{"formula": "clean wurtzite ZnO(10-10) surface", "case": "reaction GaMe3 → GaMe2* + Me* (dissociative adsorption), slab model with a 1.34 nm² lateral cell", "xc": "r2SCAN+rVV10", "Bader charge of the reacting Zn atom at the transition state [e]": 1.18, "Bader charge of the reacting O atom at the transition state [e]": -1.30, "Bader charge of the reacting Ga atom at the transition state [e]": 1.43, "Bader charge of the reacting C atom at the transition state [e]": -0.46}